[DFT-PBE] Ba4MgZnAs4 in I222, (001) biaxial strain, ε = -1.5%: energy relative to the unstrained structure = 3.532 meV/atom, average in-plane stress (tensile positive) = -1.183 GPa
[DFT-r2SCAN] ordered Ge0.5Si0.5O2 in I-4: calculated minimum direct band gap = 5.292 eV